{"compound": "Ir₁₉Al₁₆Si₂₆", "space_group": "C2", "method": "r²SCAN", "bulk modulus [GPa]": 187}
{"compound": "LaBiNiGeO₆", "space_group": "R3", "method": "r2SCAN+U", "bulk modulus [GPa]": 157}
{"compound": "ZrHgCd", "space_group": "Pnma", "method": "r²SCAN", "bulk modulus [GPa]": 89}
{"compound": "TiBi₂", "space_group": "Fddd", "method": "r²SCAN", "bulk modulus [GPa]": 79}
{"compound": "CaCdFeGaO₅", "space_group": "P2₁2₁2₁", "method": "r2SCAN+U", "bulk modulus [GPa]": 145}
{"compound": "TaO2F", "space_group": "P-6m2", "method": "r²SCAN", "bulk modulus [GPa]": 112, "observed": "TaO2F (Pm-3m): bulk modulus = 36 GPa"}
{"compound": "Cu₃Ti₂Nb₂O₁₂", "space_group": "Pn-3", "method": "r2SCAN+U", "bulk modulus [GPa]": 229}
{"compound": "Sr₇PbCu₂₄O₃₂", "space_group": "Pmmm", "method": "r2SCAN+U", "bulk modulus [GPa]": 99}
{"compound": "Sc₂Fe₂RuAl", "space_group": "Cmcm", "method": "r²SCAN", "bulk modulus [GPa]": 118}
{"compound": "CdZnSn₂As₄", "space_group": "I-4", "method": "r2SCAN+rVV10", "bulk modulus [GPa]": 61}
{"compound": "BaB₄", "space_group": "I4/mmm", "method": "r2SCAN+rVV10", "bulk modulus [GPa]": 80}
{"compound": "Li₁₂Mg₅Zn₄S₁₅", "space_group": "Imm2", "method": "r²SCAN", "bulk modulus [GPa]": 56}
{"compound": "Pt₅Hg₂Al", "space_group": "P4/mmm", "method": "r²SCAN", "bulk modulus [GPa]": 187}
{"compound": "Mn₇Ni₂Ga₇", "space_group": "Pmm2", "method": "r²SCAN", "bulk modulus [GPa]": 105}
{"compound": "Ag₂PbAl₂Sn₃S₈", "space_group": "P2₁", "method": "r2SCAN+rVV10", "bulk modulus [GPa]": 41}
{"compound": "Rb3MnRh2Sn4O14", "space_group": "P-1", "method": "r²SCAN", "bulk modulus [GPa]": 65}
{"compound": "TlDy₄In₃Se₈", "space_group": "R-3m", "method": "r2SCAN+rVV10", "bulk modulus [GPa]": 44}
{"compound": "Sc2AuIn", "space_group": "P4/mmm", "method": "r²SCAN", "bulk modulus [GPa]": 89}
{"compound": "LiSiB", "space_group": "Pnma", "method": "r²SCAN", "bulk modulus [GPa]": 103}
{"compound": "Cs₂(SH)(SeH)", "space_group": "P4/m", "method": "r2SCAN+rVV10", "bulk modulus [GPa]": 17}
{"compound": "BaW₄B₄", "space_group": "I-42m", "method": "r²SCAN", "bulk modulus [GPa]": 55}
{"compound": "Ti₃Ru₄Si", "space_group": "Im-3m", "method": "r²SCAN", "bulk modulus [GPa]": 246}
{"compound": "Co₃Al₂O₆", "space_group": "C2/m", "method": "r2SCAN+U", "bulk modulus [GPa]": 170}
{"compound": "olivine-type CaMnGeO₄", "method": "r2SCAN+U", "bulk modulus [GPa]": 104}
{"compound": "Pd11AgSn2Te4", "space_group": "P4mm", "method": "r²SCAN", "bulk modulus [GPa]": 94}
{"compound": "TiWN₂", "space_group": "P6₃/mmc", "method": "r²SCAN", "bulk modulus [GPa]": 331}
{"compound": "BaSrZrTiN₄", "space_group": "P4mm", "method": "r²SCAN", "bulk modulus [GPa]": 118}
{"compound": "ScTa₁₂As₈S₈", "space_group": "R3m", "method": "r²SCAN", "bulk modulus [GPa]": 111}
{"compound": "Ba₂Al₉", "space_group": "R-3c", "method": "r²SCAN", "bulk modulus [GPa]": 50}
{"compound": "Sr₄HfV₃O₁₂", "space_group": "Im-3m", "method": "r2SCAN+U", "bulk modulus [GPa]": 187}
{"compound": "NbTeSeI2", "space_group": "P-1", "method": "r2SCAN+rVV10", "bulk modulus [GPa]": 23}
{"compound": "magnesium telluride", "space_group": "Fm-3m", "method": "r2SCAN+rVV10", "bulk modulus [GPa]": 52}